{"formula": "Zr2Ti2CoPt", "sg": "No. 12", "case": "(100)-plane biaxial strain: +1%", "xc": "GGA-PBEsol", "density of states N(E) averaged over approximately E_F ± 0.2 eV [states/eV per atom]": 0.939, "strain energy per atom [meV/atom]": 2.038, "mean in-plane stress (negative in compression) [GPa]": 2.113}